transition-state theory on optB88-vdW//r²SCAN+rVV10 (no better than guessing on published processes) gives the initial uptake of bis(cyclopentadienyl)cobalt after the inhibitor aniline (100 Pa; a full layer wherever it stays) on clean Co(0001) vs. amorphous SiO2 with 4.1 OH/nm² (precursor pressure at the surface 10 Pa) (remark: r2SCAN+rVV10 missed its lab check on sticking probabilities; first steps on ideal surfaces, not a film's selectivity; one patch of a glass that a learned potential made; the limits are for a further step that takes 1 s or no time; the slab has a lower form; this approach missed its lab check on selectivity; uptake on Co(0001) may be too high) a lower limit of log10 of the uptake rate on Co(0001) over that on SiO2 (150 °C) of 3.1 and a upper limit of log10 of the uptake rate on Co(0001) over that on SiO2 (150 °C) of 7.1.